1. NaGdZnS3 in Cmcm: GGA-PBE net magnetization 0.00 μB per atom
2. TlCo2ScSe4 in P-3m1, trigonal: r²SCAN net magnetization 0.00 μB per atom
3. CoPd in I41/amd: r²SCAN net magnetization 1.17 μB per atom [measured: CoPd (phase not stated): saturation moment per atom = 1.16 μB]
4. Hf4Ir7Si6 in Im-3m, cubic: r²SCAN net magnetization 0.00 μB per atom
5. K2CuFeF6 in Fm-3m, cubic: r²SCAN net magnetization 0.00 μB per atom
6. KNa(NO3)2 in R3m, rhombohedral: r2SCANh net magnetization 0.00 μB per atom
7. Cu3AgZn4 in Im-3m, cubic: r²SCAN net magnetization 0.00 μB per atom
8. RbAlTi3O8 in Amm2, orthorhombic: r²SCAN net magnetization 0.00 μB per atom
9. Rh4GeTe7 in R3, rhombohedral: optB86b-vdW net magnetization 0.00 μB per atom
10. AgFeOF2 in F222, orthorhombic: r2SCAN+U net magnetization 0.00 μB per atom
11. CaZrIr4Si4 in P4/mmm, tetragonal: r²SCAN net magnetization 0.00 μB per atom
12. CrSbS3 (chromium antimony trisulfide) in Pnma, orthorhombic: r²SCAN net magnetization 0.60 μB per atom
13. Cs2NaVO4 in P21/m, monoclinic: r2SCAN+rVV10 net magnetization 0.00 μB per atom
14. Re3Ni3IrPt in P-6m2, hexagonal: r²SCAN net magnetization 0.00 μB per atom
15. La2FeGe6 in Amm2, orthorhombic: r²SCAN net magnetization 0.00 μB per atom
16. LiTbMgCd4 in I-4m2: r²SCAN (remark: 4f moments left out) net magnetization 0.00 μB per atom
17. brownmillerite dicalcium ferrite: r2SCAN+U net magnetization 0.00 μB per atom
18. CeGd2Au2 in Pbam, orthorhombic: r²SCAN net magnetization 0.00 μB per atom
19. Sr5Fe6O18 in Immm, orthorhombic: r²SCAN net magnetization 0.77 μB per atom
20. Ni2CoSiS4 in C2: r²SCAN net magnetization 0.00 μB per atom
21. La2PtSi3 in Imm2, orthorhombic: r²SCAN net magnetization 0.00 μB per atom
22. Ni2Ag15O3 in P-3m1, trigonal: GGA-PBEsol net magnetization 0.00 μB per atom
23. LiCuMnS2 in P4222: r²SCAN net magnetization 0.00 μB per atom
24. Th2NpSi2 in P4/mbm, tetragonal: r²SCAN net magnetization 0.00 μB per atom
25. Cs2LiFeF6 in P-3m1, trigonal: r2SCAN+U (remark: the magnetic order is undecided) net magnetization 0.00 μB per atom
26. hexagonal trisodium antimonide in P63/mmc, hexagonal: r²SCAN net magnetization 0.00 μB per atom
27. Ca4LaC2 in I4/mmm, tetragonal: r²SCAN net magnetization 0.13 μB per atom
28. AlPS4 (aluminium thiophosphate) in P42/nmc, tetragonal: r2SCAN+rVV10 net magnetization 0.00 μB per atom
29. Mn2Ge3O8 in C2/m, monoclinic: r2SCAN+U net magnetization 0.00 μB per atom
30. Li2Lu2FeO5 in C2/m, monoclinic: r2SCAN+U net magnetization 0.00 μB per atom
31. Tl2CuF4 in P21/c: r²SCAN net magnetization 0.14 μB per atom
32. CsTaCl6 (caesium hexachlorotantalate) in F-43m, cubic: r2SCAN+rVV10 net magnetization 0.00 μB per atom